Q: What does r2SCAN give for Ba2InNbO6 in Fm-3m?
A: The electronic permittivity by r2SCAN is 4.53.

Task: estimate the r2SCAN result for langasite-type La$_{3}$Ga$_{5}$SnO$_{14}$.
Answer: electronic permittivity by r2SCAN 3.80

Q: What does r2SCAN give for α-hafnium nitride iodide?
A: The electronic permittivity by r2SCAN is 5.89.

Q: What does r2SCAN give for Cd$_{3}$ZnTe$_{4}$ in I-42m?
A: The electronic permittivity by r2SCAN is 7.61.

Task: estimate the r2SCAN result for RbPb$_{2}$Br$_{5}$ in I4/mcm.
Answer: electronic permittivity by r2SCAN 4.55

Q: What does r2SCAN give for LaTaF$_{8}$ in P422?
A: The electronic permittivity by r2SCAN is 2.76.

Task: estimate the r2SCAN result for NaZnP in P4/nmm.
Answer: electronic permittivity by r2SCAN 7.86

Task: estimate the r2SCAN result for LiBaLuS$_{3}$ in C2/m.
Answer: electronic permittivity by r2SCAN 5.11

Q: What does r2SCAN give for IrSi3P3 in P1?
A: The electronic permittivity by r2SCAN is 15.39.

Q: What does r2SCAN give for LaCd$_{2}$SbO$_{6}$ in Pc?
A: The electronic permittivity by r2SCAN is 4.47.

Q: What does r2SCAN give for TaOBr$_{3}$ (tantalum oxytribromide) in Immm?
A: The electronic permittivity by r2SCAN is 4.44.

Task: estimate the r2SCAN result for La$_{2}$MgO$_{4}$ in P4$_{2}$/ncm.
Answer: electronic permittivity by r2SCAN 4.44

Q: What does r2SCAN give for Sr2(TeO3)Br2 in P1?
A: The electronic permittivity by r2SCAN is 3.12.

Task: estimate the r2SCAN result for SrV$_{2}$O$_{6}$ (strontium metavanadate) in C2/m.
Answer: electronic permittivity by r2SCAN 3.57

Q: What does r2SCAN give for Si17N21 in C2/m?
A: The electronic permittivity by r2SCAN is 4.20.

Q: What does r2SCAN give for Cs$_{2}$HgCdBr$_{6}$ in P-3m1?
A: The electronic permittivity by r2SCAN is 3.52.